DFT results

According to DFT (r2SCAN), CuSi2P3 (#9) has a mean on site force constant (Cu) of 119 N/m, a mean on site force constant (Si) of 236 N/m and a mean on site force constant (P) of 220 N/m.

At the r²SCAN+rVV10 level, Ba2ScGaS5 (#36) shows a mean on site force constant (Ba) of 84 N/m, a mean on site force constant (Sc) of 131 N/m, a mean on site force constant (Ga) of 167 N/m and a mean on site force constant (S) of 107 N/m.